Task: estimate the rev-vdW-DF2 result for Sc in place of one Ru atom 4.6 Å below the Ru(10-10) surface (remark: this method missed its lab check on pure metals).
Answer: substitutional energy of Sc at the Ru site (μ_Sc and μ_Ru from the pure solids) -0.35 eV

Q: What does DFT (r2SCAN) give for substitutional V on the W site in amorphous Ru46W28N26 (averaged over the different sites) (remark: not checked against measurements; a learned potential made the glass; only 2 sites gave a value)?
A: The ΔE_sub, reference: bulk V, bulk W is -1.06 eV.

Task: estimate the r²SCAN+rVV10 on rescaled rev-vdW-DF2 geometries result for a single Pt-for-Mo substitution 2.4 Å deep in the Si-terminated (10-11) slab of hexagonal MoSi2 (remark: the same calculation in rev-vdW-DF2 missed its lab check on pure metals).
Answer: substitutional energy of Pt at the Mo site (μ_Pt and μ_Mo from the pure solids) 0.51 eV and solute segregation energy (zero at the corresponding site 4.6 Å deep, negative where this site is more stable) -0.82 eV

Q: What does r²SCAN+rVV10 on rescaled rev-vdW-DF2 geometries give for palladium substituted for one silicon atom 1.4 Å beneath the silicon-terminated (011) surface of RhSi with the MnP-type structure (off-site relaxation of Pd, indices for a cell with b < a < c) (remark: the same calculation in rev-vdW-DF2 missed its lab check on pure metals)?
A: The substitutional energy of Pd at the Si site (μ_Pd and μ_Si from the pure solids) is 2.63 eV and the solute segregation energy (zero at the corresponding site 4.2 Å deep, negative where this site is more stable) is -0.59 eV.

Task: estimate the rev-vdW-DF2 result for Zr in place of one Ti atom 4.2 Å below the TiN(100) surface (remark: this method missed its lab check on pure metals).
Answer: substitutional energy of Zr at the Ti site (μ_Zr and μ_Ti from the pure solids) 0.54 eV

Task: estimate the rev-vdW-DF2 result for Pd in place of one Si atom in the top plane of the Si/Ti-terminated C54-TiSi2(131) surface (axes a < b < c) (remark: this method missed its lab check on pure metals).
Answer: substitutional energy of Pd at the Si site (μ_Pd and μ_Si from the pure solids) 0.33 eV and solute segregation energy (zero at the corresponding site 4.6 Å deep, negative where this site is more stable) -0.80 eV

Q: What does r²SCAN+rVV10 on rescaled rev-vdW-DF2 geometries give for Zn in place of one Ti atom 0.8 Å below the Si/Ti-terminated TiSi(210) surface (axes b < c < a) (remark: the same calculation in rev-vdW-DF2 missed its lab check on pure metals)?
A: The substitutional energy of Zn at the Ti site (μ_Zn and μ_Ti from the pure solids) is 2.24 eV and the solute segregation energy (zero at the corresponding site 5.1 Å deep, negative where this site is more stable) is -1.12 eV.

Task: estimate the BEEF-vdW on rescaled rev-vdW-DF2 geometries result for substitutional Zn at a lattice site 1.7 Å below the ferromagnetic Ni(100) surface (remark: the same calculation in rev-vdW-DF2 missed its lab check on pure metals).
Answer: substitution energy of Zn for Ni relative to solid Zn and ferromagnetic bulk Ni -0.38 eV and solute segregation energy (zero at the corresponding site 5.2 Å deep, negative where this site is more stable) 0.06 eV

Task: estimate the DFT (r2SCAN) result for substitutional W on the Ti site in amorphous TiB2 (averaged over the different sites) (remark: not checked against measurements; a learned potential made the glass).
Answer: ΔE_sub, reference: bulk W, bulk Ti 1.37 eV

Task: estimate the r²SCAN+rVV10 on rescaled rev-vdW-DF2 geometries result for W in place of one Ta atom 0.9 Å below the N-terminated ε-TaN(10-11) surface (remark: the same calculation in rev-vdW-DF2 missed its lab check on pure metals).
Answer: substitutional energy of W at the Ta site (μ_W and μ_Ta from the pure solids) 1.64 eV and solute segregation energy (zero at the corresponding site 3.3 Å deep, negative where this site is more stable) 0.06 eV

Task: estimate the rev-vdW-DF2 result for substitutional H at a lattice site 1.9 Å below the ferromagnetic Co(0001) surface (H in a side position in the vacancy, including vacancy formation) (remark: this method missed its lab check on pure metals).
Answer: substitution energy E_sub, H on Co site, μ_H = ½ μ(H2, gas), μ_Co = μ(ferromagnetic bulk Co) 1.82 eV and solute segregation energy (zero at the corresponding site 4.0 Å deep, negative where this site is more stable) -0.02 eV

Q: What does r²SCAN+rVV10 on rescaled rev-vdW-DF2 geometries give for substitutional Pd on one Si site 5.1 Å below the Si-terminated PtSi(011) surface (c > a > b cell setting) (remark: the same calculation in rev-vdW-DF2 missed its lab check on pure metals)?
A: The substitutional energy of Pd at the Si site (μ_Pd and μ_Si from the pure solids) is 0.96 eV.

Task: estimate the RPBE on rescaled rev-vdW-DF2 geometries result for Pd substituting for one Ti atom at a depth of 1.3 Å in Al-terminated Al3Ti(110) (remark: the same calculation in rev-vdW-DF2 missed its lab check on pure metals).
Answer: substitutional energy of Pd at the Ti site (μ_Pd and μ_Ti from the pure solids) 0.12 eV and solute segregation energy (zero at the corresponding site 4.0 Å deep, negative where this site is more stable) 0.24 eV

Task: estimate the PBEsol on r²SCAN geometries result for substitutional Sn on the Hf site in amorphous Hf41Si11N48 (averaged over the different sites) (remark: not checked against measurements; a learned potential made the glass).
Answer: ΔE_sub, reference: bulk Sn, bulk Hf 4.21 eV

Task: estimate the BEEF-vdW on rescaled rev-vdW-DF2 geometries result for Nb in place of one Ni atom 5.0 Å below the Ni/Si-terminated NiSi(010) surface (axes b < a < c) (remark: the same calculation in rev-vdW-DF2 missed its lab check on pure metals).
Answer: substitution energy of Nb for Ni relative to solid Nb and ferromagnetic bulk Ni 1.84 eV

Q: What does RPBE on r²SCAN geometries give for Nb on Zr's site in amorphous ZrB2 (mean over sites) (remark: not checked against measurements; a learned potential made the glass)?
A: The ΔE_sub, reference: bulk Nb, bulk Zr is 0.40 eV.

Task: estimate the r²SCAN+rVV10 on rescaled rev-vdW-DF2 geometries result for Ni-terminated δ-Ni2Si(100) with H substituted for one first-layer Ni atom (b < a < c setting, H off-centre in the vacancy, vacancy formation included) (remark: the same calculation in rev-vdW-DF2 missed its lab check on pure metals; the clean slab may be magnetic).
Answer: substitution energy E_sub, H on Ni site, μ_H = ½ μ(H2, gas), μ_Ni = μ(ferromagnetic bulk Ni) 0.19 eV

Q: What does BEEF-vdW on rescaled rev-vdW-DF2 geometries give for one Co dopant at a first-layer Cu lattice site of the Cu(100) slab (remark: the same calculation in rev-vdW-DF2 missed its lab check on pure metals)?
A: The substitution energy relative to bulk Cu and ferromagnetic bulk Co is 0.97 eV.

Task: estimate the rev-vdW-DF2 result for one Zr dopant at a first-layer Ta lattice site of the Ta(110) slab (remark: this method missed its lab check on pure metals).
Answer: substitutional energy of Zr at the Ta site (μ_Zr and μ_Ta from the pure solids) -0.44 eV and solute segregation energy (zero at the corresponding site 4.6 Å deep, negative where this site is more stable) -0.91 eV

Task: estimate the r²SCAN+rVV10 on rescaled rev-vdW-DF2 geometries result for Zr in place of one Co atom 0.2 Å below the Al/Co-terminated CoAl(110) surface (remark: the same calculation in rev-vdW-DF2 missed its lab check on pure metals; the slab may have a lower magnetic state).
Answer: substitution energy of Zr for Co relative to solid Zr and ferromagnetic bulk Co 0.25 eV and solute segregation energy (zero at the corresponding site 4.1 Å deep, negative where this site is more stable) -2.92 eV

Q: What does PBEsol on r²SCAN geometries give for substitutional Y on the Ta site in amorphous Ir45Ta55 (averaged over the different sites) (remark: not checked against measurements; a learned potential made the glass; only 2 sites gave a value)?
A: The ΔE_sub, reference: bulk Y, bulk Ta is 1.71 eV.

Q: What does RPBE on r²SCAN geometries give for substitutional Hf on the W site in amorphous W39Si23N38 (averaged over the different sites) (remark: not checked against measurements; a learned potential made the glass)?
A: The ΔE_sub, reference: bulk Hf, bulk W is -1.74 eV.

Q: What does RPBE on r²SCAN geometries give for substitutional Ge on the Ta site in amorphous Ta50Si20N30 (averaged over the different sites) (remark: not checked against measurements; a learned potential made the glass)?
A: The ΔE_sub, reference: bulk Ge, bulk Ta is 1.96 eV.

Task: estimate the PBEsol on r²SCAN geometries result for substitutional La on the Ru site in amorphous Ru46W28N26 (averaged over the different sites) (remark: not checked against measurements; a learned potential made the glass; only 2 sites gave a value).
Answer: ΔE_sub, reference: bulk La, bulk Ru 0.03 eV

Q: What does RPBE on rescaled rev-vdW-DF2 geometries give for a single Nb dopant replacing a host atom 2.2 Å under the Ti(0001) surface (remark: the same calculation in rev-vdW-DF2 missed its lab check on pure metals; magnetic, but relaxed without spin)?
A: The substitutional energy of Nb at the Ti site (μ_Nb and μ_Ti from the pure solids) is 0.31 eV.

Task: estimate the r²SCAN+rVV10 on rescaled rev-vdW-DF2 geometries result for Sb substituting for one Si atom at a depth of 5.4 Å in Sc-terminated ScSi(010) (c < a < b setting) (remark: the same calculation in rev-vdW-DF2 missed its lab check on pure metals; run without spin, though it may be magnetic).
Answer: substitution energy of Sb for Si (Sb referenced to gas-phase SbH3 minus 3/2 H2, Si to solid Si) -0.67 eV

Task: estimate the PBEsol on r²SCAN geometries result for substitutional K on the Ta site in amorphous Ni50Ta50 (averaged over the different sites) (remark: not checked against measurements; a learned potential made the glass; only 2 sites gave a value).
Answer: ΔE_sub, reference: bulk K, bulk Ta 5.37 eV

Task: estimate the RPBE on r²SCAN geometries result for substitutional Sb on the Ti site in amorphous Ti38B25N37 (averaged over the different sites) (remark: not checked against measurements; a learned potential made the glass).
Answer: ΔE_sub, reference: bulk Sb, bulk Ti 4.89 eV

Task: estimate the DFT (r2SCAN) result for substitutional Sn on the W site in amorphous W50Si20N30 (averaged over the different sites) (remark: not checked against measurements; a learned potential made the glass; the glass settled further at some sites).
Answer: ΔE_sub, reference: bulk Sn, bulk W 2.12 eV

Task: estimate the r²SCAN+rVV10 on rescaled rev-vdW-DF2 geometries result for Si/Ti-terminated Ti5Si3(0001) with one Si atom 2.6 Å below the surface replaced by W (remark: the same calculation in rev-vdW-DF2 missed its lab check on pure metals; the slab may have a lower magnetic state).
Answer: substitutional energy of W at the Si site (μ_W and μ_Si from the pure solids) 3.07 eV

Task: estimate the DFT (r2SCAN) result for Hf on Zr's site in amorphous Ru50Zr50 (mean over sites) (remark: not checked against measurements; a learned potential made the glass; only 1 site gave a value).
Answer: ΔE_sub, reference: bulk Hf, bulk Zr -0.04 eV

Q: What does r²SCAN+rVV10 on rescaled rev-vdW-DF2 geometries give for a substitutional Zr atom in the topmost atomic layer of the stepped Mo(321) surface (remark: the same calculation in rev-vdW-DF2 missed its lab check on pure metals)?
A: The substitutional energy of Zr at the Mo site (μ_Zr and μ_Mo from the pure solids) is -1.15 eV and the solute segregation energy (zero at the corresponding site 4.0 Å deep, negative where this site is more stable) is -0.99 eV.